r2SCAN predicts that the defect pair of copper and off-center oxygen, each replacing one iridium atom, in iridium (#225) (108-site supercell, 1.92 Å apart, on lattice sites 2.72 Å apart, sharing 2 host neighbours, O beside 2 Ir) has a relaxation volume difference ΔΩ$_{rel}$ (pair minus sum of isolated defects) of 0.1 Å^3, a maximum host-atom displacement of 0.11 angstrom, a Bader charge on Cu of 0.52 e, a nearest Cu–Ir separation of 2.62 angstrom, a displacement of Cu from the ideal lattice site of 0.15 angstrom and a Bader charge on O of -0.83 e. r2SCAN predicts that the C-O interstitial pair in molybdenum (#229) (108-site supercell, 2.90 Å apart, sharing 1 host neighbour, C beside 6 Mo, O beside 5 Mo) has a relaxation volume difference ΔΩ$_{rel}$ (pair minus sum of isolated defects) of -0.5 Å^3, a maximum host-atom displacement of 0.41 angstrom, a Bader charge on C of -1.48 e, a nearest C–Mo separation of 1.97 angstrom, a Bader charge on O of -1.26 e and a nearest O–Mo separation of 1.96 angstrom. r2SCAN gives the defect pair of arsenic and off-center fluorine, each replacing one silicon atom, in nickel monosilicide (#62) (MnP type structure, 96-site supercell, 3.00 Å apart, on lattice sites 2.65 Å apart, sharing no host neighbours, F beside 3 Ni) a relaxation volume difference ΔΩ$_{rel}$ (pair minus sum of isolated defects) of -0.5 Å^3, a maximum host-atom displacement of 0.16 angstrom, a Bader charge on As of -0.11 e, a nearest As–Ni separation of 2.33 angstrom, a displacement of As from the ideal lattice site of 0.11 angstrom and a Bader charge on F of -0.74 e. r2SCAN predicts that the complex formed by two interstitial oxygen atoms in tungsten (#229) (108-site supercell, 2.26 Å apart, sharing 1 host neighbour, each O beside 4 W) has a relaxation volume difference ΔΩ$_{rel}$ (pair minus sum of isolated defects) of -0.6 Å^3, a maximum host-atom displacement of 0.30 angstrom, a lower of the 2 different partial charges on oxygen from Bader analysis of -1.26 e, a net Bader charge of oxygen, the higher of its 2 different values of -1.25 e, a nearest-neighbor O–W distance (smaller of 2 distinct values) of 1.96 angstrom and a nearest-neighbor O–W distance (larger of 2 distinct values) of 1.97 angstrom. r2SCAN gives the F_Co–O_i pair (with F off-center) in cobalt (#225) (108-site supercell, 3.79 Å apart, sharing 1 host neighbour, F beside 4 Co, O beside 6 Co) a relaxation volume difference ΔΩ$_{rel}$ (pair minus sum of isolated defects) of -0.7 Å^3, a maximum host-atom displacement of 0.17 angstrom, a Bader charge on F of -0.75 e, a nearest F–Co separation of 2.07 angstrom, a displacement of F from the ideal lattice site of 0.53 angstrom and a Bader charge on O of -1.16 e.